First-principles data

SrNiC2 in Amm2, electrons; r²SCAN + spin-orbit coupling (remark: The undoped crystal's own electrons and holes change the coefficient by 10 μV/K or more up to 10¹⁹ per cm³ at 300 K, up to 10²⁰ at 600 K and up to 10²⁰ at 900 K, and the second set's often at heavier doping and lower temperature too. Those values hang on the gap, and on giving electrons and holes the same relaxation time. r2SCAN usually makes a gap too narrow. HSE06 gives these bands a gap of 0.51 eV); Seebeck coefficient at 600 K (doping 1e+18 per cm³) -44 μV/K; Seebeck coefficient at 600 K (doping 1e+19 per cm³) -65 μV/K; Seebeck coefficient at 600 K (doping 1e+20 per cm³) -194 μV/K; Seebeck coefficient at 600 K (doping 1e+21 per cm³) -122 μV/K